Simulation summary

Task: estimate the transition-state theory on HSE06-D3(BJ)//r²SCAN+rVV10 result for the etch step (*Si)2(*SiH)Si(OH) + HCl(g) → (*Si)(*SiH)SiCl(OH) + *SiH (HCl breaking the Si-Si back bond) on OH/H-terminated Si(100)-(2×1), one OH and one H per dimer, with the OH groups all on one side of the row (in-plane supercell area: 1.18 nm2) (remark: r2SCAN+rVV10 missed its lab check on barriers; a lower path may exist).
Answer: log10 of the rate of crossing the barrier in s⁻¹ (from the gas at 1 Torr, per free site, 25 °C) -27.0, log10 of the rate of crossing the barrier in s⁻¹ (from the gas at 1 Torr, per free site, 250 °C) -14.2, log10 of the rate of crossing the barrier in s⁻¹ (from the gas at 1 Torr, per free site, 600 °C) -7.2, log10 of the rate constant of crossing the barrier in s⁻¹ (from the adsorbed state, 25 °C) -25.5, log10 of the rate constant of crossing the barrier in s⁻¹ (from the adsorbed state, 250 °C) -8.9 and log10 of the rate constant of crossing the barrier in s⁻¹ (from the adsorbed state, 600 °C) -0.1